Computed values

Within r2SCAN+rVV10, the ligand transfer F* + BCl3 → Cl* + BFCl2, which hands Cl to a top Zr atom (originally bonded to 5 F and 3 O; already with 1 Cl in place of as many F) on fluorinated m-ZrO2(-111) with 18.0 F/nm² (1.33 nm² cell) (remark: the starting surface has a lower form; the surface is metastable, as it has a lower form) is found to have an interatomic Cl-Zr distance in the activated complex (bond made by the reaction) of 2.59 Å, an interatomic B-F distance in the activated complex (bond made by the reaction) of 1.46 Å, a B-Cl separation at the saddle point (bond broken in the reaction) of 2.04 Å and a minimum possible magnitude of the TS imaginary frequency of 52 1/cm.